| compound | system | functional | remark | result |
|---|---|---|---|---|
| 4H-silicon carbide | pair made of Mg at the Si position and a F interstitial, 4H polytype, charge 0, spin 1/2, on the quasi-cubic site of Si, about Cs symmetry, nucleus: Mg with 1 F at 1.79 Å, 4 C at 2.02 to 2.29 Å and 3 Si at 2.56 to 2.64 Å, part of the defect, 2.19 Å from the atom with the most spin | PBEsol on HSE06 geometries | the isotropic part lacks core polarization | A_iso(²⁵Mg) 2.11 MHz; b(²⁵Mg) = (A∥ − a)/2 -2.64 MHz |
| gallium zinc oxide (amorphous, 5 Ga per 1 Zn) | O atom (bonded to 3 Ga; 3.65 Å from the defect) at an O vacancy holding two H (charge +2; as one H on metal and a hydroxyl; the missing O was bonded to 3 Ga; nearest metals Ga at 1.6 Å, Ga at 2.6 Å, Ga at 3.0 Å, Ga at 3.3 Å and Ga at 3.3 Å) | HSE06 on r²SCAN geometries | such values missed their lab check; a learned potential made the glass | ¹⁷O quadrupole coupling C_Q (eQV_zz/h) 5.27 MHz |